Simulation summary

[r²SCAN] Ta-W-Ir compound Ta₁₄WIr (Cmmm, orthorhombic): density of states at the Fermi level = 0.88 per eV per atom